{"formula": "AlBPSb", "sg": "P3m1", "xc": "PBEsol", "directionally averaged hole effective mass (harmonic mean) [mₑ]": 0.275, "VRH shear modulus G [GPa]": 57.98, "E_Hill [GPa]": 143.5, "elastic tensor component C11 [GPa]": 180.9, "elastic tensor component C12 [GPa]": 49.65}
{"formula": "NaNCO", "sg": "R3m", "case": "at 7.5 gigapascals", "xc": "SCAN", "directionally averaged hole effective mass (harmonic mean) [mₑ]": 1.850}
{"formula": "TiSiC2", "sg": "R3m", "xc": "PW91", "directionally averaged hole effective mass (harmonic mean) [mₑ]": 1.405}
{"formula": "cubic K3Bi", "xc": "r2SCAN+D3(BJ)", "directionally averaged hole effective mass (harmonic mean) [mₑ]": 0.374}
{"formula": "AgNO3", "sg": "R-3c", "case": "same cell size and shape as NaNO3", "xc": "LDA", "remark": "doubtful", "directionally averaged hole effective mass (harmonic mean) [mₑ]": 2.055}
{"formula": "wurtzite AlN", "sg": "P63mc", "case": "(10-10) biaxial strain, ε_∥ = +1%, ε_⊥ = 0", "xc": "PBE+D4", "directionally averaged hole effective mass (harmonic mean) [mₑ]": 0.659, "strain energy per atom [meV per atom]": 2.944, "direction-averaged in-plane stress σ_ip (positive for tension) [GPa]": 4.623}
{"formula": "zinc-blende ZnS", "sg": "F-43m", "case": "at 3 GPa", "xc": "PBEsol", "directionally averaged hole effective mass (harmonic mean) [mₑ]": 0.356, "experiment": "ZnS (zincblende, F-43m) at ambient pressure: hole mass = 0.59 m_e (300 K)"}
{"formula": "GeC", "sg": "R-3m", "xc": "LDA", "directionally averaged hole effective mass (harmonic mean) [mₑ]": 0.308}
{"formula": "3C-SiC", "sg": "F-43m", "case": "+2% [110] uniaxial strain, lateral dimensions fixed", "xc": "r²SCAN", "directionally averaged hole effective mass (harmonic mean) [mₑ]": 0.474, "strain energy per atom [meV per atom]": 6.001, "uniaxial stress (tension positive) [GPa]": 10.06, "experiment": "unstrained SiC (3C, F-43m): hole mass = 0.45 m_e"}
{"formula": "thallium yttrium telluride TlYTe2", "sg": "R-3m", "xc": "r²SCAN", "directionally averaged hole effective mass (harmonic mean) [mₑ]": 0.185}
{"formula": "alpha-Zr2N2S", "case": "biaxial ε_∥ = -1%, (0001) plane", "xc": "PBEsol", "directionally averaged hole effective mass (harmonic mean) [mₑ]": 0.407, "VRH shear modulus G [GPa]": 86.05, "E_Hill [GPa]": 222.8, "elastic tensor component C11 [GPa]": 306.3, "elastic tensor component C12 [GPa]": 163.9}
{"formula": "scandium gallium aluminum nitride ScGaAlN3", "sg": "I4mm", "case": "+3% [110]/[001] shear strain", "xc": "PBEsol", "directionally averaged hole effective mass (harmonic mean) [mₑ]": 0.331, "strain energy per atom [meV per atom]": 5.355, "shearing stress (τ) [GPa]": 5.853}
{"formula": "ordered In0.5Al0.5P", "sg": "P-4m2", "case": "biaxial ε_∥ = +1.6%, (100) plane", "xc": "PBEsol", "directionally averaged hole effective mass (harmonic mean) [mₑ]": 0.237, "VRH shear modulus G [GPa]": 38.06, "E_Hill [GPa]": 96.54, "strain energy per atom [meV per atom]": 5.346, "direction-averaged in-plane stress σ_ip (positive for tension) [GPa]": 2.332}
{"formula": "wurtzite ZnO", "sg": "P63mc", "case": "+1.6% biaxial strain in the (0001) plane, other dimensions held", "xc": "PBEsol", "directionally averaged hole effective mass (harmonic mean) [mₑ]": 0.372, "strain energy per atom [meV per atom]": 5.656, "direction-averaged in-plane stress σ_ip (positive for tension) [GPa]": 4.934, "experiment": "unstrained ZnO (wurtzite, P63mc): hole mass = 0.59 m_e (single value)"}
{"formula": "ordered Sn0.5Si0.5O2", "sg": "I41md", "xc": "SCAN", "directionally averaged hole effective mass (harmonic mean) [mₑ]": 1.403}
{"formula": "zincblende AlP", "sg": "F-43m", "xc": "PBE", "directionally averaged hole effective mass (harmonic mean) [mₑ]": 0.353}
{"formula": "BN", "sg": "P-6m2", "xc": "optB88-vdW", "remark": "doubtful", "directionally averaged hole effective mass (harmonic mean) [mₑ]": 0.937}
{"formula": "B1 NaF", "case": "at 1.5 gigapascals", "xc": "revPBE", "remark": "doubtful", "directionally averaged hole effective mass (harmonic mean) [mₑ]": 2.693}
{"formula": "cubic K3Sb", "xc": "PBEsol", "remark": "doubtful", "directionally averaged hole effective mass (harmonic mean) [mₑ]": 0.440}
{"formula": "cubic HgF2", "case": "at 3 gigapascals", "xc": "r²SCAN", "directionally averaged hole effective mass (harmonic mean) [mₑ]": 2.413}
{"formula": "beryllium tungsten oxide BeWO4", "sg": "F-43m", "xc": "PBEsol", "remark": "doubtful", "directionally averaged hole effective mass (harmonic mean) [mₑ]": 2.250}
{"formula": "calcium magnesium antimonide CaMg2Sb2", "sg": "P-3m1", "xc": "PBEsol+D3", "directionally averaged hole effective mass (harmonic mean) [mₑ]": 0.210}
{"formula": "rocksalt SrS", "sg": "Fm-3m", "case": "biaxial ε_∥ = +1.5%, (001) plane", "xc": "PBEsol", "directionally averaged hole effective mass (harmonic mean) [mₑ]": 0.510, "VRH shear modulus G [GPa]": 32.85, "E_Hill [GPa]": 80.12, "strain energy per atom [meV per atom]": 4.657, "direction-averaged in-plane stress σ_ip (positive for tension) [GPa]": 1.841}
{"formula": "NaCl-type CaSe", "xc": "PBEsol", "directionally averaged hole effective mass (harmonic mean) [mₑ]": 0.377, "VRH shear modulus G [GPa]": 34.63, "E_Hill [GPa]": 85.02, "elastic tensor component C11 [GPa]": 118.4, "elastic tensor component C12 [GPa]": 18.84}